- La3Pd4Ge4 in Immm: DFT-r2SCAN nearest neighbours (Pd–Ge) 2.50 Å, nearest neighbours (La–Pd) 3.25 Å, nearest neighbours (La–Ge) 3.26 Å
- Cu₂NaCs₂Cl₆ in No. 12: r2SCAN+U+rVV10 nearest neighbours (Cu–Cl) 2.19 Å, nearest neighbours (Na–Cl) 2.71 Å, nearest neighbours (Cs–Cl) 3.50 Å
- BiRh₂Sc in No. 225: DFT-r2SCAN nearest neighbours (Rh–Bi) 2.83 Å, nearest neighbours (Sc–Rh) 2.83 Å
- Nb₅Te in No. 65: DFT-r2SCAN nearest neighbours (Nb–Nb) 2.86 Å, nearest neighbours (Nb–Te) 2.89 Å
- C30H34 in P-1: r2SCAN+rVV10 nearest neighbours (C–H) 1.08 Å, nearest neighbours (C–C) 1.37 Å
- Rb2InPuO6 in Fm-3m: DFT-r2SCAN nearest neighbours (Pu–O) 2.01 Å, nearest neighbours (In–O) 2.19 Å, nearest neighbours (Rb–O) 2.97 Å
- RuCdRbCl₆ in No. 5: r2SCAN+rVV10 nearest neighbours (Ru–Cl) 2.36 Å, nearest neighbours (Cd–Cl) 2.60 Å, nearest neighbours (Rb–Cl) 3.18 Å
- Mn₂CuSr₄O₉ in No. 1: r2SCAN+U nearest neighbours (Mn–O) 1.80 Å, nearest neighbours (Cu–O) 1.96 Å, nearest neighbours (Sr–O) 2.40 Å
- MoOI2 in C2/m: r2SCAN+U+rVV10 nearest neighbours (Mo–O) 1.92 Å, nearest neighbours (Mo–I) 2.83 Å
- Pd₇Mg₁₂Sr₂ in No. 174: DFT-r2SCAN nearest neighbours (Mg–Pd) 2.60 Å, nearest neighbours (Sr–Pd) 3.34 Å
- BaEu2V2O8 in R-3m: DFT-r2SCAN nearest neighbours (V–O) 1.72 Å, nearest neighbours (Eu–O) 2.46 Å, nearest neighbours (Ba–O) 2.70 Å
- AgSr₃N in No. 221: r2SCAN+rVV10 nearest neighbours (Sr–N) 2.60 Å, nearest neighbours (Sr–Ag) 3.67 Å